Computed values

According to r2SCAN+rVV10, a film of SrZrO3(010) (Pnma) on Ba2SnO4(001) (I4/mmm) has a work of interfacial separation of 2.59 J m⁻², a minimum distance across the interface d_min of 2.12 Å and a dipole-induced potential shift at the interface of 1.73 eV.

At the r2SCAN+rVV10 level, a film of PtSi(100) (Pnma) on BaZrO3(100) (Pm-3m) shows a minimum distance across the interface d_min of 1.68 Å and a dipole-induced potential shift at the interface of 2.14 eV.